{"compound": "thermal Ir ALD on Ir(211) using (MeCp)Ir(CHD) followed by HCOOH", "system": "doses: 10 Pa for 2 s then 100 Pa for 10 s, with 5 s purges, chd: 1,3-cyclohexadiene", "method": "a mean-field microkinetic model on r²SCAN+rVV10//rev-vdW-DF2 (worse than guessing on published processes)", "remark": "this model missed its lab check; every site acts as a step edge in the model; the precursor already loosens a ligand as it lands; the model has no sink for the precursor's carbon, so any that stays limits growth; self-limited growth, with solid C favoured; growth that counts as self-limited may still rise with the dose", "net growth per cycle (GPC) of Ir at 300 °C [atoms/nm²]": 9.0, "net growth per cycle (GPC) of Ir at 400 °C [atoms/nm²]": 19}